1. cubic AlNi (Pm3̄m), unsupported (100) film with a thickness of 0.72 nm, made, 5 atomic layers, both faces Al-terminated, with 6.1 Cl atoms/nm² adsorbed in an ordered layer on the top face: RPBE on rescaled r2SCAN geometries (remark: this method missed its lab check on elements' work functions) average work function of the top and bottom surfaces 4.69 eV
2. clean Ir(111) surface, N atom (in C2H6N; bonded to 2 C, and to 2 Ir of the surface) of the adsorbed product of the step SiMe3* → SiMe2* + Me* (earlier: SiMe3(NMe2) dissociates at its bond to NMe2), coverage 0.98 per nm²: r2SCAN on r2SCAN+rVV10 geometries (remark: the product may have lower forms) ground-state QTAIM charge of N -1.04 e, N Bader charge (core-hole state, incl. hole charge) -1.09 e, increase in the adsorbate's Bader electron population with the core hole (an overestimate of the charge transfer) 0.78
3. an N dangling bond (backed by three Ga) near the interface of SiO2 on the polar faces of GaN, 1.0 Å into the GaN from interface 2, the N face, (000-1), of GaN against SiO2, total charge 0, reaction: among the atoms of N-H + H′2, a step that breaks H-H and forms N-H and Si-H: RPBE (remark: one path at one site in one model; a more direct path may be much lower; not checked against measurements) ΔE‡ (forward) 0.93 eV, E_a,rev 0.70 eV
4. cubic CoSi₂ (Fm3̄m), freestanding [100]-oriented nanowire, 0.42 nm in diameter,, 6 atoms per repeat, as Co2Si4: PBEsol on rescaled r2SCAN geometries (remark: not checked against measurements) formation energy per atom relative to the parent bulk crystal at 0 K 1.780 eV per atom, energy relative to bulk, normalised to the nominal surface area (T = 0 K) 2.42 J m-2